Computed values

r2SCAN run on single CuInP₂S₆-type layer of CuSbP₂Se₆, with the ferroelectric distortion removed, ferroelectric-phase lattice kept (remark: not checked against measurements) finished: energy relative to the polar form = 150.00 meV per 10-atom cell
RPBE//rev-vdW-DF2 run on reaction Ir(CH2CHCHCH2)(Cp)* → Ir(CH2CHCCH2)(Cp)* + H* on Ir(211) precovered with 5.5 H per nm², slab area 1.82 × 10⁻¹⁴ cm² per cell (remark: the clean surface was searched harder than the layer; it binds differently on the clean surface) finished: energy of the transition state less that on the clean surface, both relative to the gas = 1.15 eV
r2SCAN on HSE06 geometries run on wurtzite AlN in P63mc, Hf on Al's site next to Sc on Al's site, charge 0, spin 1/2, about C1 symmetry, nucleus: Al with 4 N at 1.88 to 1.89 Å, 5.32 Å from the atom with the most spin finished: quadrupole coupling eQVzz/h of ²⁷Al = 1.77 MHz, net spin on the atom (in its Voronoi cell) = 0.006 electrons
PBEsol on HSE06 geometries run on amorphous InGaZn₄O₇ with an amorphous Al₂O₃ overlayer, O vacancy with added S (charge 0; 0.1 Å into the amorphous Al2O3 from the interface; nearest its centre are S at 0.0 Å, Zn at 2.2 Å and Zn at 2.3 Å) in a stack (remark: atoms' shifts narrowly missed their lab check; one small model of the interface; includes a wider rearrangement of the stack) finished: initial-state O 1s binding-energy shift caused by the defect (one atom 3.0 Å from the defect's centre, the higher in value of 2 sorts there) = 0.01 eV, initial-state O 1s binding-energy shift caused by the defect (one atom 3.1 Å from the defect's centre, the lower in value of 2 sorts there) = -0.18 eV, initial-state O 1s binding-energy shift caused by the defect (mean over 2 atoms 3.1 Å from the defect's centre, the higher in value of 2 sorts there) = -0.04 eV, initial-state O 1s binding-energy shift caused by the defect (one atom 3.2 Å from the defect's centre, the 3rd highest in value of 3 sorts there) = -0.39 eV, initial-state O 1s binding-energy shift caused by the defect (one atom 3.2 Å from the defect's centre, the 2nd highest in value of 3 sorts there) = -0.22 eV, initial-state O 1s binding-energy shift caused by the defect (one atom 3.2 Å from the defect's centre, the highest in value of 3 sorts there) = -0.07 eV
rev-vdW-DF2 run on substitutional H at a lattice site 4.5 Å below the stepped Rh(211) surface, vacancy formation included, H at the side of the vacancy (remark: this method missed its lab check on pure metals) finished: substitution energy (H taken from gaseous ½ H2, Rh returned to solid Rh) = 1.84 eV
r2SCAN run on low quartz (SiO₂), Mg_Si–Ga_Si center, most stable geometry for each charge state (remark: the pair may not be bound; depends on the cell's size; its two charges lie on unlike sites or axes; not checked against measurements) finished: pressure coefficient of the transition level's height above the valence band (-1/-2) = -27 meV/GPa, pressure coefficient of the transition level's depth below the conduction band (-1/-2) = 120 meV/GPa
LAK on r2SCAN geometries run on cubic SrTiO₃ (Pm-3m) doped with La on 3.7% of the Sr sites (6.2×10²⁰ cm⁻³), periodically repeated neutral dopants, lattice constants fixed at the undoped r2SCAN values, no SOC (remark: not checked against measurements; forms that distort the whole host were lower) finished: Fermi level above the conduction band edge (undoped host with as many electrons in jellium) = 0.109 eV
r2SCAN+rVV10//rev-vdW-DF2 run on the reaction Cu(hfac)(cod)* → Cu(hfac)* + cod* on Al/Cu-terminated θ-CuAl2(101), cod: 1,5-cyclooctadiene, hfac: hexafluoroacetylacetonate (remark: this method puts whole depositions too far uphill) finished: reaction energy (each species adsorbed separately) = -0.29 eV
r2SCAN run on amorphous oxide of Ga and Zn in the atomic ratio 1:1, Ga atom (bonded to 5 O; 3.97 Å from the defect) at an O vacancy holding two H (charge +2; as one H on metal and a hydroxyl; the missing O was bonded to 2 Ga and 1 Zn; nearest metals Ga at 1.5 Å, Zn at 2.4 Å, Ga at 2.5 Å, Zn at 3.1 Å and Zn at 3.3 Å) (remark: such values missed their lab check; a learned potential made the glass) finished: quadrupole coupling C_Q of ⁷¹Ga = 21.9 MHz, field-gradient asymmetry η = 0.62
r2SCAN with semicore states run on amorphous oxide of In and Ga in the atomic ratio 1:5, Ga atom (bonded to 4 O at 1.82 to 1.89 Å), non-defective cell, melt-quench realization 3 (remark: such values missed their lab check; a learned potential made the glass) finished: quadrupole coupling C_Q of ⁷¹Ga = -20.0 MHz
HSE06 run on InAl₇N₈ in Cm, no. 8, Pt_Al, ordered alloy, Wyckoff position 2a, coordinated by 4 N at an average distance of 1.91 Å finished: emission width at 300 K (hole capture at charge -1) = 0.50 eV
r2SCAN run on an O vacancy near the interface of SiO2 on the polar faces of GaN, 1.1 Å into the amorphous SiO2 from interface 2, the N face, (000-1), of GaN against SiO2, total charge 0, reaction: Si-Si + HF → Si-F + H-Si (remark: one path at one site in one model; not checked against measurements) finished: energy of the initial state relative to the neutral site alone and HF in the gas = -0.46 eV, energy of the final state relative to the neutral site alone and HF in the gas = -0.47 eV
HSE06 run on 3C-SiC in F-43m, no. 216, Siᵢ, 3C phase, defect charge +2, total spin 1, near-C3v symmetry (remark: the ground state is unsure; the cell is far too small for this state) finished: net spin on all the C atoms = 0.44 electrons, net spin on all the Si atoms = 1.56 electrons
RPBE//rev-vdW-DF2 run on Ni(acac)2 adsorbed on Ni/Si-terminated NiSi(111) precovered with 7.8 Ni per nm², 1.54 nm² cell, acac: acetylacetonate (remark: the same calculation in rev-vdW-DF2 missed its lab check on clean surfaces) finished: adsorption energy (negative if bound) = -0.25 eV, change in adsorption energy from the clean surface (positive if weaker) = -0.25 eV
r2SCAN run on V_As near the interface of Al₂O₃ with cation-terminated In₀.₅Ga₀.₅As(001), 2.0 Å into the In0.5Ga0.5As from interface 1, the upper cation-terminated (001) face of In0.5Ga0.5As against Al2O3, at a site bonded to 2 Ga + 2 In, Fermi level at the VBM of In0.5Ga0.5As, against grey As (remark: one site in one model; includes a wider rearrangement of the stack; not checked against measurements) finished: formation energy (charge +1) = 1.26 eV, formation energy (charge 0) = 1.69 eV, formation energy (charge -1) = 2.04 eV, formation energy (charge -2) = 3.57 eV
DD-r2SCAN run on cubic Sc₂O₃, V_O–N_O center, most stable geometry for each charge state (remark: the supercell may bias an open shell's anisotropy; not checked against measurements) finished: slope of the formation energy with tensile biaxial strain in the (001) plane (charge 0, minimum over orientations) = -43 meV/%, slope of the formation energy with tensile biaxial strain in the (001) plane (charge 0, maximum over orientations) = -29 meV/%, slope of the formation energy with tensile strain under uniaxial stress along [110] (charge 0, minimum over orientations) = -33 meV/%, slope of the formation energy with tensile strain under uniaxial stress along [110] (charge 0, maximum over orientations) = 0 meV/%
r2SCAN run on Re on Ti's site in amorphous Ti38B25N37, mean over sites (remark: not checked against measurements; a learned potential made the glass; the electronic state varies in some hops; sites were chosen for an easy hop of the host's atom) finished: barrier to hop into a neighbouring Ti vacancy = 2.19 eV, activation energy of the vacancy hop relative to Ti's own (barrier difference less binding) = 1.16 eV
r2SCAN+rVV10 run on a shorted capacitor of polar (Pca21) Hf0.5Zr0.5O2 (001) between Ti-ended TiN(111) electrodes, 8 cation planes thick, ordered alloy, rock-salt TiN strained to fit the film, abrupt single-domain model, polarization counted from cubic fluorite, with Mo in place of the metal of the electrode's first plane at its top interface, polarized away from the top interface, planes counted from the interface that the polarization points away from (remark: not checked against measurements; the film became distorted at an interface) finished: out-of-plane polar cation-anion offset in cation plane 2 = 0.23 Å, out-of-plane polar cation-anion offset in cation plane 3 = 0.24 Å, out-of-plane polar cation-anion offset in cation plane 4 = 0.24 Å, out-of-plane polar cation-anion offset in cation plane 5 = 0.24 Å, out-of-plane polar cation-anion offset in cation plane 6 = 0.24 Å, out-of-plane polar cation-anion offset in cation plane 7 = 0.16 Å
ωB97M-V/SMD//B3LYP-D4 run on fifth transition state in the aqueous cleavage of the Si-H bond of SiH2(NH2)-H (a cluster model of hydrogen-rich nitride or polysilazane) by OH⁻, 3 further explicit waters, etchant at 1 mol/L, associative path; at this point: Si-N breaks and 2 H transfers finished: intrinsic atomic orbital charge on the central Si = 1.34 e, intrinsic atomic orbital charge on the leaving H = -0.48 e
binary-encounter-Bethe (BEB) theory on G0W0 levels//ωB97X-D3(BJ) run on gaseous WO(NMe2), name: (dimethylamido)oxotungsten (remark: not checked against measurements) finished: total electron-impact ionization cross section at 50 eV = 15.0 Å², total electron-impact ionization cross section at 70 eV = 15.8 Å², total electron-impact ionization cross section at 100 eV = 15.4 Å², total electron-impact ionization cross section at 200 eV = 12.3 Å², total electron-impact ionization cross section at 500 eV = 7.30 Å², total electron-impact ionization cross section at 1000 eV = 4.44 Å²
LAK on r2SCAN geometries run on amorphous In-Ga oxide (In:Ga = 1:2), Ga atom (bonded to 5 O at 1.90 to 2.01 Å), defect-free, quenched sample 4 (remark: such values missed their lab check; a learned potential made the glass) finished: quadrupole coupling C_Q of ⁷¹Ga = 18.9 MHz
r2SCAN+rVV10 run on Y-doped ferroelectric HfO₂ (Pca21, 6.25% cation substitution, 1.56% of O sites vacant for charge compensation) with dopants filling adjacent (001) cation planes one after another, free of stress, Hf₃₀Y₂O₆₃ per cell, coherent 180° polarization switching through the tetragonal (t) phase finished: spontaneous polarization (half the charge switched along c) = 49.6 μC/cm², mean travel of the anions relative to the cations = 0.540 Å, effective charge of an anion over its travel = -1.95 e
optB86b-vdW on r2SCAN geometries run on Ni₂Al₃ in P-3m1, no. 164, Mg_Al, most favorable crystallographically distinct site (remark: not checked against measurements) finished: solution energy (against bulk Mg and bulk Al) = 1.01 eV
ωB97X-D3(BJ) run on gas-phase CH₄ activation by RhCl₃ through oxidative addition to yield RhH(CH₃)Cl₃ (remark: a ground state's spin is unsure) finished: activation entropy at 298 K and 1 bar (from separated reactants, triplet path) = -123.2 J/(mol K), zero-point contribution to the activation enthalpy (from separated reactants, triplet path) = -2.0 kJ/mol